DFT results

orthorhombic dicalcium stannide; r²SCAN+rVV10; largest principal effective mass of holes 1.23 m_0; splitting between the top two valence bands at the VBM 0.84 eV; smallest vertical gap to the next band up among states near the conduction band edge 0.00 eV; closest approach in energy of the top valence band to the next lower band around the VBM 0.71 eV; average effective mass of the heavier carrier 0.35 m_0; electron–hole directional contrast 35.1
α-bismuth monobromide (No. 12); r²SCAN+rVV10; largest principal effective mass of holes 2.59 m_0; splitting between the top two valence bands at the VBM 0.10 eV; smallest vertical gap to the next band up among states near the conduction band edge 0.01 eV; closest approach in energy of the top valence band to the next lower band around the VBM 0.03 eV
ilmenite sodium antimonate; r²SCAN; largest principal effective mass of holes 11.87 m_0; splitting between the top two valence bands at the VBM 0.14 eV; smallest vertical gap to the next band up among states near the conduction band edge 3.19 eV; closest approach in energy of the top valence band to the next lower band around the VBM 0.00 eV
ilmenite magnesium metastannate; r²SCAN; largest principal effective mass of holes 3.31 m_0; splitting between the top two valence bands at the VBM 0.17 eV; smallest vertical gap to the next band up among states near the conduction band edge 3.20 eV; closest approach in energy of the top valence band to the next lower band around the VBM 0.00 eV; abs(E$_{c}$↑ − E$_{c}$↓) 0.00 eV; absolute VBM offset between spin channels 0.00 eV
tetragonal LiYO$_{2}$; PBE; largest principal effective mass of holes 36.92 m_0; m*$_{DOS}$,h 6.20 m_0; splitting between the top two valence bands at the VBM 0.00 eV; closest approach in energy of the top valence band to the next lower band around the VBM 0.00 eV
PbInCl$_{3}$ (No. 161); r²SCAN; largest principal effective mass of holes 2.685 m_0; splitting between the top two valence bands at the VBM 0.04 eV; average effective mass of the heavier carrier 1.92 m_0; ratio of the larger to the smaller of the average electron and hole effective masses 1.47
CsCd$_{4}$As$_{2}$I$_{3}$ (No. 115); r²SCAN+rVV10; largest principal effective mass of holes 49.42 m_0; splitting between the top two valence bands at the VBM 0.02 eV; smallest vertical gap to the next band up among states near the conduction band edge 0.90 eV; closest approach in energy of the top valence band to the next lower band around the VBM 0.00 eV; abs(E$_{c}$↑ − E$_{c}$↓) 0.00 eV; absolute VBM offset between spin channels 0.00 eV
LiCrS$_{2}$ (No. 164); r²SCAN+rVV10; largest principal effective mass of holes 7.71 m_0; splitting between the top two valence bands at the VBM 0.05 eV; smallest vertical gap to the next band up among states near the conduction band edge 0.06 eV; closest approach in energy of the top valence band to the next lower band around the VBM 0.01 eV
BaSnN$_{2}$ (No. 166); r²SCAN; largest principal effective mass of holes 1.09 m_0; splitting between the top two valence bands at the VBM 0.25 eV; smallest direct gap between the first and second conduction bands near the band edge 1.88 eV; closest approach in energy of the top valence band to the next lower band around the VBM 0.13 eV; abs(E$_{c}$↑ − E$_{c}$↓) 0.00 eV; absolute VBM offset between spin channels 0.00 eV
ZrTiSe2S4 (Pm); r²SCAN+rVV10 (remark: or more); largest principal effective mass of holes 50 m_0
monoclinic Cu2GeS3 (Cc); r²SCAN+rVV10; largest principal effective mass of holes 2.46 m_0; splitting between the top two valence bands at the VBM 0.08 eV; smallest vertical gap to the next band up among states near the conduction band edge 0.58 eV; closest approach in energy of the top valence band to the next lower band around the VBM 0.03 eV; abs(E$_{c}$↑ − E$_{c}$↓) 0.00 eV; absolute VBM offset between spin channels 0.00 eV
LiCaFeN$_{2}$ (No. 12); r²SCAN; largest principal effective mass of holes 36.34 m_0; splitting between the top two valence bands at the VBM 0.35 eV; smallest vertical gap to the next band up among states near the conduction band edge 0.00 eV; closest approach in energy of the top valence band to the next lower band around the VBM 0.15 eV
TlBa$_{2}$VO$_{6}$ (No. 225); r²SCAN; largest principal effective mass of holes 1.15 m_0; splitting between the top two valence bands at the VBM 0.27 eV; smallest vertical gap to the next band up among states near the conduction band edge 0.32 eV; closest approach in energy of the top valence band to the next lower band around the VBM 0.00 eV; abs(E$_{c}$↑ − E$_{c}$↓) 0.00 eV; absolute VBM offset between spin channels 0.00 eV
Sr$_{5}$Sb$_{2}$O$_{2}$ (No. 55); r²SCAN+rVV10; largest principal effective mass of holes 1.18 m_0; splitting between the top two valence bands at the VBM 0.08 eV; smallest vertical gap to the next band up among states near the conduction band edge 0.09 eV; closest approach in energy of the top valence band to the next lower band around the VBM 0.00 eV; abs(E$_{c}$↑ − E$_{c}$↓) 0.00 eV; absolute VBM offset between spin channels 0.00 eV
AcZnSnH (No. 156); r²SCAN; largest principal effective mass of holes 0.44 m_0; m*$_{DOS}$,h 0.26 m_0; splitting between the top two valence bands at the VBM 0.00 eV; closest approach in energy of the top valence band to the next lower band around the VBM 0.00 eV; electron–hole directional contrast 3.4; average effective mass of the heavier carrier 0.44 m_0
TlAlO$_{2}$ (No. 155); r²SCAN; largest principal effective mass of holes 1.49 m_0; splitting between the top two valence bands at the VBM 0.99 eV; smallest vertical gap to the next band up among states near the conduction band edge 1.33 eV; closest approach in energy of the top valence band to the next lower band around the VBM 0.83 eV
Zn$_{4}$KP$_{3}$ (R$\bar{3}$m); r²SCAN; largest principal effective mass of holes 3.00 m_0; splitting between the top two valence bands at the VBM 0.00 eV; smallest vertical gap to the next band up among states near the conduction band edge 0.78 eV; closest approach in energy of the top valence band to the next lower band around the VBM 0.00 eV; complexity factor N$_{v}$*K* for electrons 17.8
LiMg$_{2}$InS$_{4}$ (No. 10); r²SCAN; largest principal effective mass of holes 1.60 m_0; splitting between the top two valence bands at the VBM 0.57 eV; smallest direct gap between the first and second conduction bands near the band edge 3.36 eV; closest approach in energy of the top valence band to the next lower band around the VBM 0.00 eV; abs(E$_{c}$↑ − E$_{c}$↓) 0.00 eV; absolute VBM offset between spin channels 0.00 eV
sodium hydrogen sulfide (NaSH) (No. 44); r²SCAN+rVV10; largest principal effective mass of holes 7.61 m_0; splitting between the top two valence bands at the VBM 0.19 eV; smallest direct gap between the first and second conduction bands near the band edge 1.87 eV; closest approach in energy of the top valence band to the next lower band around the VBM 0.10 eV; abs(E$_{c}$↑ − E$_{c}$↓) 0.00 eV; absolute VBM offset between spin channels 0.00 eV
ordered Mg$_{0.5}$Zn$_{0.5}$Te (No. 122); r²SCAN+rVV10; largest principal effective mass of holes 0.71 m_0; splitting between the top two valence bands at the VBM 0.02 eV; smallest vertical gap to the next band up among states near the conduction band edge 0.28 eV; closest approach in energy of the top valence band to the next lower band around the VBM 0.00 eV
Ga$_{2}$AsSeBr (No. 31); a calculation of effective masses (r²SCAN on HSE06's structure, without spin-orbit coupling) (remark: or more); largest principal effective mass of holes 50 m_0
potassium auride (KAu) (No. 225); r²SCAN; largest principal effective mass of holes 2.686 m_0; splitting between the top two valence bands at the VBM 0.94 eV
potassium antimonide (K$_{3}$Sb) (No. 194); r²SCAN+rVV10; largest principal effective mass of holes 5.99 m_0; splitting between the top two valence bands at the VBM 0.00 eV; smallest vertical gap to the next band up among states near the conduction band edge 1.94 eV; closest approach in energy of the top valence band to the next lower band around the VBM 0.00 eV; average effective mass of the heavier carrier 4.24 m_0; electron–hole directional contrast 1.7
MnWN$_{2}$ (No. 160); r²SCAN; largest principal effective mass of holes 1.10 m_0; splitting between the top two valence bands at the VBM 0.84 eV; smallest vertical gap to the next band up among states near the conduction band edge 0.28 eV; closest approach in energy of the top valence band to the next lower band around the VBM 0.77 eV
InSeCl (P21/m); r²SCAN+rVV10; largest principal effective mass of holes 8.67 m_0; splitting between the top two valence bands at the VBM 0.33 eV; smallest vertical gap to the next band up among states near the conduction band edge 0.00 eV; closest approach in energy of the top valence band to the next lower band around the VBM 0.25 eV; electron effective mass averaged in the layer plane 0.43 m_0
HgSbO$_{3}$ (No. 162); r²SCAN; largest principal effective mass of holes 1.67 m_0; splitting between the top two valence bands at the VBM 1.21 eV; smallest vertical gap to the next band up among states near the conduction band edge 3.84 eV; closest approach in energy of the top valence band to the next lower band around the VBM 1.07 eV
Ba$_{2}$CdSi$_{2}$O$_{7}$ (No. 113); r²SCAN; largest principal effective mass of holes 4.32 m_0; splitting between the top two valence bands at the VBM 0.24 eV; smallest vertical gap to the next band up among states near the conduction band edge 1.56 eV; closest approach in energy of the top valence band to the next lower band around the VBM 0.04 eV; abs(E$_{c}$↑ − E$_{c}$↓) 0.00 eV; absolute VBM offset between spin channels 0.00 eV
LiCaAs (No. 62); r²SCAN; largest principal effective mass of holes 0.85 m_0; splitting between the top two valence bands at the VBM 0.10 eV; smallest vertical gap to the next band up among states near the conduction band edge 0.00 eV; closest approach in energy of the top valence band to the next lower band around the VBM 0.03 eV; mean m* of the heavier charge carrier (r²SCAN) 0.60 m_0
KCu$_{3}$Se$_{2}$ (No. 12); r²SCAN+rVV10; largest principal effective mass of holes 6.34 m_0; splitting between the top two valence bands at the VBM 0.21 eV; smallest vertical gap to the next band up among states near the conduction band edge 0.80 eV; closest approach in energy of the top valence band to the next lower band around the VBM 0.01 eV; average effective mass of the heavier carrier 0.67 m_0; electron–hole directional contrast 16.8
zinc blende silver iodide; r²SCAN+rVV10; largest principal effective mass of holes 0.81 m_0; splitting between the top two valence bands at the VBM 0.00 eV; smallest vertical gap to the next band up among states near the conduction band edge 4.35 eV; closest approach in energy of the top valence band to the next lower band around the VBM 0.00 eV; maximum electron or hole effective mass over all directions 0.81 m_0; maximum DOS mass m$_{d}$* of the two carrier types 2.12 m_0
InAl$_{2}$N$_{3}$ (No. 36); r²SCAN+rVV10; largest principal effective mass of holes 2.92 m_0; splitting between the top two valence bands at the VBM 0.06 eV; smallest vertical gap to the next band up among states near the conduction band edge 2.30 eV; closest approach in energy of the top valence band to the next lower band around the VBM 0.00 eV
Hg$_{3}$Br$_{2}$ (No. 12); r²SCAN+rVV10; largest principal effective mass of holes 2.02 m_0; m*$_{DOS}$,h 1.57 m_0; splitting between the top two valence bands at the VBM 1.11 eV; closest approach in energy of the top valence band to the next lower band around the VBM 1.00 eV